First-principles data

Task: estimate the r2SCAN result for GaIr2 (space group C2/m, #12).
Answer: formation energy -0.22 eV per atom

Q: What does r2SCAN give for BiHf4Mg36N3 (space group P-3m1, #164)?
A: The formation energy is -0.25 eV per atom.

Task: estimate the r2SCAN result for ClCo4La3Si4 (space group I-4m2, #119).
Answer: formation energy -0.89 eV per atom

Q: What does r2SCAN give for AsBiO3 (space group Pna21, #33)?
A: The formation energy is -1.30 eV per atom.

Task: estimate the r2SCAN result for AgAuPt4 (space group P3m1, #156).
Answer: formation energy 0.00 eV per atom

Task: estimate the HSE06 result for O7S2Ti3Y2 (space group Cmc21, #36).
Answer: formation energy -3.07 eV per atom

Task: estimate the r2SCAN result for Cu2InS3 (space group Cc, #9).
Answer: formation energy -0.53 eV per atom

Task: estimate the r2SCAN result for Au4Pd (space group I4/m, #87).
Answer: formation energy -0.07 eV per atom